Computed values

crystal	theory	remark	interface separation energy [J/m²]
orthorhombic Ir$_{2}$Si(001) on a tetragonal CsN$_{3}$(100) substrate	r²SCAN+rVV10	this method failed a lab check: work of separation	0.683